Calculated properties

Sc₄Mg₃Rh (#123)
functional: r2SCAN
remark: metallic, and in good metals electrons carry most of the heat
bulk over shear modulus: 2.49
longitudinal sound speed: 5.10 km/s
transverse sound speed: 2.61 km/s
mean sound speed: 2.92 km/s
Debye temperature: 313 K
minimum lattice thermal conductivity: 0.74 W/(m K)

ScNi₃B₂ (#74)
functional: r2SCAN
remark: metallic, and in good metals electrons carry most of the heat
bulk over shear modulus: 1.80
longitudinal sound speed: 7.61 km/s
transverse sound speed: 4.30 km/s
mean sound speed: 4.78 km/s
Debye temperature: 658 K
minimum lattice thermal conductivity: 1.9 W/(m K)

RbYS₂ (#166)
functional: r2SCAN+rVV10
bulk over shear modulus: 1.60
longitudinal sound speed: 4.93 km/s
transverse sound speed: 2.88 km/s
mean sound speed: 3.19 km/s
Debye temperature: 317 K
minimum lattice thermal conductivity: 0.66 W/(m K)

SrRhPdP₂ (#119)
functional: r2SCAN
remark: metallic, and in good metals electrons carry most of the heat
bulk over shear modulus: 3.31
longitudinal sound speed: 4.88 km/s
transverse sound speed: 2.26 km/s
mean sound speed: 2.55 km/s
Debye temperature: 295 K
minimum lattice thermal conductivity: 0.79 W/(m K)

Sc₂CoGa₂ (#12)
functional: r2SCAN
remark: metallic, and in good metals electrons carry most of the heat
bulk over shear modulus: 2.24
longitudinal sound speed: 5.17 km/s
transverse sound speed: 2.74 km/s
mean sound speed: 3.06 km/s
Debye temperature: 352 K
minimum lattice thermal conductivity: 0.88 W/(m K)

Sr₃NiZn₃ (#12)
functional: r2SCAN
remark: metallic, and in good metals electrons carry most of the heat
bulk over shear modulus: 2.60
longitudinal sound speed: 3.22 km/s
transverse sound speed: 1.62 km/s
mean sound speed: 1.82 km/s
Debye temperature: 181 K
minimum lattice thermal conductivity: 0.40 W/(m K)

Ca2LaMg9 (R-3m)
functional: r2SCAN
remark: metallic, and in good metals electrons carry most of the heat
bulk over shear modulus: 1.55
longitudinal sound speed: 5.43 km/s
transverse sound speed: 3.19 km/s
mean sound speed: 3.54 km/s
Debye temperature: 350 K
minimum lattice thermal conductivity: 0.73 W/(m K)

Ca₂Ni₃RuP₄ (#115)
functional: r2SCAN
remark: metallic, and in good metals electrons carry most of the heat
bulk over shear modulus: 2.19
longitudinal sound speed: 6.16 km/s
transverse sound speed: 3.28 km/s
mean sound speed: 3.66 km/s
Debye temperature: 446 K
minimum lattice thermal conductivity: 1.2 W/(m K)